Simulation summary

formula & space group & functional & reflectivity (450 nm) [%] & reflectivity (550 nm) [%] & reflectivity (633 nm) [%] & reflectivity (650 nm) [%] \\
\hline
Rh2Ca2AsP & Pmc21, no. 26 & r2SCAN & 50 & 49 & 43 & 43 \\
Ni3MgGe2 & P63/mmc, no. 194 & r2SCAN & 46 & 54 & 55 & 56 \\
Y8P3S4 & C2/m, no. 12 & r2SCAN & 22 & 22 & 42 & 47 \\
Co2SiP & P21/c, no. 14 & r2SCAN & 43 & 50 & 52 & 53 \\
ScHf4Ru5 & P4/mmm & r2SCAN & 44 & 49 & 55 & 56 \\
Mo2Ta & P-3m1, no. 164 & r2SCAN & 58 & 56 & 57 & 58 \\
LaSb2O6 & P-31m & r2SCAN & 16 & 11 & 13 & 13 \\
RhNi2Te4 & P-1, no. 2 & r2SCAN & 48 & 51 & 53 & 53 \\
Pd3RhCa4 & P4/mmm, no. 123 & r2SCAN & 53 & 63 & 71 & 72 \\
MoNbC & Fdd2, no. 43 & r2SCAN & 52 & 53 & 54 & 54 \\
PdY6Se5 & C2/m, no. 12 & r2SCAN & 21 & 36 & 53 & 54 \\
Pt6Pd5V & Cmmm, no. 65 & r2SCAN & 72 & 75 & 77 & 77 \\
YCa3Se4 & Cmmm, no. 65 & r²SCAN+rVV10 & 14 & 10 & 7 & 6 \\
VFePdPt & I-4m2 & r2SCAN & 57 & 60 & 61 & 62 \\
Zn6BaGe2 & P4/mmm, no. 123 & r2SCAN & 66 & 59 & 58 & 58 \\
La2B3C2 & Cmmm, no. 65 & r2SCAN & 39 & 37 & 38 & 39 \\
AlCu & P4/mmm, no. 123 & r2SCAN & 75 & 75 & 76 & 76 \\
Ga3Fe2Mn4 & P-3m1, no. 164 & r2SCAN & 46 & 49 & 52 & 53 \\
RhV3Nb2 & P63/mmc, no. 194 & r2SCAN & 59 & 62 & 61 & 61 \\
Pt3NiCa2Sb4 & P-4m2, no. 115 & r2SCAN & 40 & 42 & 50 & 52 \\
PdIr5W2 & Amm2, no. 38 & r2SCAN & 61 & 60 & 58 & 58 \\
Sr2PtZn4Ga3 & P-4m2 & r2SCAN & 55 & 65 & 61 & 61 \\
In2Pd8Sc & C2/m, no. 12 & r2SCAN & 55 & 55 & 58 & 58 \\
La8AsSe4S3 & R-3m, no. 166 & r²SCAN+rVV10 & 18 & 12 & 31 & 39 \\